Calculated properties

* H adatom on Rh(111) already carrying 3.0 CH2CHCH2 species/nm², 1.01 nm² surface supercell: rev-vdW-DF2 shortest H-Rh distance (adsorbate H, surface Rh) 1.85 Å
* SiOCH model surface of methylated a-SiO2 (2.8 Si-CH3/nm², 1.4 OH/nm²), RuO4 adsorbed, 1.45 nm² surface unit cell: transition-state theory on r2SCAN+rVV10 (remark: not checked against measurements; a lower, reacted state exists; one patch of a glass that a learned potential made; the slab may have a lower form) Arrhenius activation energy of molecular desorption at 250 °C 0.49 eV, log10(ν_des / s⁻¹) for desorption of the intact molecule at 250 °C 15.4, log10 of the first-order rate constant for molecular desorption in s⁻¹ at 150 °C 9.5, log10 of the first-order rate constant for molecular desorption in s⁻¹ at 250 °C 10.7, log10 of the first-order rate constant for molecular desorption in s⁻¹ at 350 °C 11.4, log10 of the first-order rate constant for molecular desorption in s⁻¹ at 450 °C 11.9
* zinc-blende boron nitride, oxygen–oxygen defect pair (O_N–O_N), lowest-energy structure taken separately for each charge: r²SCAN (remark: the pair may not be bound; not checked against measurements) (2+/0) defect level above the top of the valence band 3.49 eV, pressure coefficient of the energy separation from the VBM up to the (+2/0) level 8 meV/GPa, rate of change with pressure of E_C − E_T for the (+2/0) level -5 meV/GPa
* gaseous MnH2⁻, quintet, anion of: manganese dihydride: ωB97X-D3(BJ) harmonic wave number ν̃ of vibration 1 of 4 in order of increasing energy 433 cm^-1, harmonic wave number ν̃ of vibration 2 of 4 in order of increasing energy 433 cm^-1, harmonic wave number ν̃ of vibration 3 of 4 in order of increasing energy 1358 cm^-1, harmonic wave number ν̃ of vibration 4 of 4 in order of increasing energy 1499 cm^-1
* initially clean Pt(111) after adsorption of 11.2 O atoms per nm², reaction H2O(g) → O(surface) + H2(g), surface unit cell of 0.80 nm²: r2SCAN+rVV10 (remark: this method missed its lab check; a rebuilt layer, which a real surface needn't reach; r2SCAN+rVV10's magnetism here may be an artefact) average ΔE of reaction over the coverage range from zero to the present coverage 1.48 eV
* reaction H2* → 2 H* on Si-terminated C49-TiSi2(021) (axes a < c < b): harmonic transition-state theory on r2SCAN+rVV10//rev-vdW-DF2 (remark: the same calculation in rev-vdW-DF2 missed its lab check on barriers; DFT didn't follow the whole path) log10 of the forward rate constant in s⁻¹ at 200 °C 8.4, log10 of the forward rate constant in s⁻¹ at 300 °C 8.7, log10 of the forward rate constant in s⁻¹ at 400 °C 8.9, common logarithm of the rate constant of the back reaction in s⁻¹ per site, at 300 °C and unit coverages 3.7, log10 of the probability of reaction per surface impingement from the gas at 300 °C -2.5
* dissociation of adsorbed CH3NCH2 into adsorbed CH3NCH and an adsorbed H atom on Ni-terminated δ-Ni2Si(100) (axes b < a < c): optB88-vdW//rev-vdW-DF2 (remark: the same calculation in rev-vdW-DF2 missed its lab check) E_TS − E_IS, with the adsorbed reactant as initial state 0.52 eV, apparent activation energy relative to the gas-phase reactant -1.00 eV
* gallium-I, r2SCAN-optimized geometry with lattice parameters a < c < b: GGA-PBEsol a-axis ρ₀λ figure of merit in the constant-mean-free-path approximation 9.00 ×10⁻¹⁶ Ω m², ρ₀λ product along b (constant mean free path approximation) 47.9 ×10⁻¹⁶ Ω m², product of bulk resistivity and electron mean free path for current along c, with constant mean free path 23.1 ×10⁻¹⁶ Ω m², ρλ (constant λ, from direction-averaged σ) 17.1 ×10⁻¹⁶ Ω m²
* monoclinic IGZO (InGaZnO4) (P2/m), vacancy–tungsten defect pair (V_In–W_In), Ga and Zn ordered in rows, charge +1, spin 1/2, on the In site with 6 O at a mean 2.19 Å and the In site with 6 O at a mean 2.19 Å, about C1 symmetry, nucleus: In with 6 O at 2.14 to 2.22 Å, 5.06 Å from the atom with the most spin: DD-PBE0 on HSE06 geometries N↑ − N↓ in the atom's Voronoi cell 0.000 electrons
* reaction Ir(C2H4)2(acac)* + O* → Ir(CH3C(O)CC(CH3)O)(C2H4)2* + OH* on Ir(111), acac: acetylacetonate: harmonic transition-state theory on optB88-vdW//rev-vdW-DF2 (remark: the same calculation in rev-vdW-DF2 missed its lab check on barriers; the barrier may be too low, as DFT didn't follow the whole path) log10 k_fwd (s⁻¹ per site, unit coverages) at 200 °C -0.8, log10 k_fwd (s⁻¹ per site, unit coverages) at 300 °C 1.7, log10 k_fwd (s⁻¹ per site, unit coverages) at 400 °C 3.5, common logarithm of the rate constant of the back reaction in s⁻¹ per site, at 300 °C and unit coverages 0.0
* perovskite-structured SrTiO3, (001) film at +2% biaxial strain, space group Ima2, pseudocubic axes a ≤ b: r2SCAN+rVV10 (remark: not checked against measurements; omits the quantum motion that keeps real SrTiO3 non-polar) avg. Ti polar shift ∥ a 0.115 Å, average polar displacement of Ti along b 0.115 Å, mean Ti polar displacement along the c axis 0.000 Å
* a-HfO2 (6.7 OH/nm²), reaction O-H* + BCl3 → O-BCl2* + HCl, A = 1.19 nm², P = 10 Pa: transition-state theory on rev-vdW-DF2//r2SCAN+rVV10 (remark: this method missed its lab check on sticking probabilities; includes a surface proton's move; one patch of a glass that a learned potential made; the adsorbed product is no minimum; the products lie above the transition state; the saddle covers only an earlier part of the step; with estimated vibrations) lg(r_net / s⁻¹) per site, competing pathways excluded, T = 150 °C 4.2, lg(r_net / s⁻¹) per site, competing pathways excluded, T = 250 °C 4.3, lg(r_net / s⁻¹) per site, competing pathways excluded, T = 350 °C 4.3, lg(r_net / s⁻¹) per site, competing pathways excluded, T = 450 °C 4.3
* an isolated pair of neutral B and Bi atoms, lowest electronic state found, relative to the separate atoms: scalar-relativistic CCSD(T) (remark: not checked against measurements) pair potential V(r) at r = 0.3 Å 2731.0 eV, pair potential V(r) at r = 0.35 Å 1861.6 eV, pair potential V(r) at r = 0.4 Å 1312.7 eV, pair potential V(r) at r = 0.45 Å 955.2 eV, pair potential V(r) at r = 0.5 Å 711.0 eV, pair potential V(r) at r = 0.6 Å 408.1 eV
* F-terminated α-Al2O3(0001) (15.3 F/nm²), reaction Al* + 3 F* + 3 CH4(g) → Al vacancy + Al(CH3)3(g) + 3 HF(g) at a top Al atom (originally bonded to 3 O and 3 F), surface unit cell of 1.37 nm²: r2SCAN+rVV10 (remark: this method missed its lab check on which materials etch) ΔE_rxn per atom removed (overall reaction) 10.83 eV
* bare copper(111), reaction HfCp(NMe2)3 → C11H22HfN3* + H* (by C-H scission; HfCp(NMe2)3 = (cyclopentadienyl)tris(dimethylamido)hafnium) at a full inhibitor layer of benzotriazole (bound by benzotriazole → C6H4N3* + ½ H2; 4.7 per nm²), less one molecule per cell,, A = 1.48 nm², P = 10 Pa: transition-state theory on optB88-vdW//r2SCAN+rVV10 (remark: not checked against measurements; a product has no bond to the surface, and might desorb; the inhibitors move aside, over an unknown barrier; with estimated vibrations) lg(r_net / s⁻¹) per site, competing pathways excluded, T = 150 °C -17.2, lg(r_net / s⁻¹) per site, competing pathways excluded, T = 250 °C -14.4, lg(r_net / s⁻¹) per site, competing pathways excluded, T = 350 °C -12.5
* porous organosilica glass (SiCOH) with Me/Si = 2/3 (simulation cell: Si27C18O45H54), reaction Si-CH3 + NH3 → Si-NH2 + CH4 of one molecule with one Si-CH3 bond, representative scissile bond of 1.84 Å, attacked Si center bearing 3 O and 1 C, departing C bearing 3 H and 1 Si, angled 111°, 111° and 112° from that bond: PBE0-D3(BJ) on r2SCAN+rVV10 geometries (remark: the glass is a bond-switching model) computed supercell bandgap at the Γ point prior to insertion of the molecule 7.70 eV, computed supercell band gap at Γ with the unreacted molecule nearby 6.81 eV, computed E_g(Γ) at the transition state 5.54 eV, computed HOMO–LUMO gap of the product cell at Γ 6.98 eV